{"formula": "monoclinic Sn4Ge2S3Te3", "sg": "Pm, #6", "case": "Sb on the Te site (SbTe) (next to 6 Sn), 1 in 6", "xc": "HSE06 hybrid DFT", "remark": "doubtful: the cell isn't fully relaxed", "substitutional energy [eV]": 0.8}
{"formula": "tetragonal Hf5N4", "sg": "I4/m, #87", "xc": "HSEsol", "N(E) within ~0.2 eV of E_F [states/eV per atom]": 0.362}
{"formula": "tetragonal HfTiCoIn", "sg": "P4mm, #99", "xc": "PET-OMat-S (machine-learned potential)", "formation energy from the elements [eV/atom]": -0.2}
{"formula": "monoclinic silica", "sg": "C2/c, #15", "case": "Re on the Si site (ReSi) (site 1 of 2), 1 in 18", "xc": "MS0", "remark": "doubtful: it includes the strain energy of another functional's geometry", "substitutional energy [eV]": 8.4}